Simulation summary

## NbTaO5 [Pm, #6], substitutional zirconium impurity at the niobium site (Zr_{Nb}), 1 in 4
DFT-PBEsol results
lattice constant a: 3.861 Å
lattice constant b: 3.871 Å
lattice constant c: 6.771 Å
mean distance from the doped site to its 6 nearest neighbours: 2.084 Å
change in volume per atom: 1.500 %

## CsNC [Amm2]
DFT-r2SCAN results
energy of formation: -0.4 eV/atom
experiment: CsNC (Pm-3m): formation enthalpy = -121 kJ/mol (298.15 K)

## CdCs2F4 (001) [I4/mmm, #139], 22.3 Å film
r2SCAN+rVV10 results
electron affinity: 1.2 eV

## InY7O12 [Pm, #6]
DFT-PBEsol results
remark: doubtful: the cell and its end members may not have kept one structure
energy of mixing from Y2O3 and In2O3 in the P21/m structure: 14.71 meV/atom

## WSTe [R3m, #160], 2D form, 2 layers
PBE+D3(BJ) results
remark: doubtful
electron affinity: 5.6 eV

## ZnCd4MgTe6 [Cm, #8], substitutional antimony impurity at the cadmium site (Sb_{Cd}) (site 4 of 4), 1 in 12
DFT-r2SCAN results
remark: doubtful: it includes the strain energy of another functional's geometry
substitution energy: 2.5 eV

## ordered Si2.5Ge1.5C [C2, #5], neutral antisite germanium on the silicon sublattice (Ge_{Si}) (site 2 of 3), 30-atom cell
DFT-PBE results
mean outward shift of the defect site's first shell of neighbours: 0.036 Å
largest shift of a host atom: 0.036 Å

## SnAlCuO4 [Imma, #74], neutral copper self-interstitial (Cu_{i}), 28-atom cell
DFT-r2SCAN results
remark: doubtful
density of states within about 0.4 eV of the Fermi level: 0.160 states/eV per atom
spin polarisation near the Fermi level: -58.88 %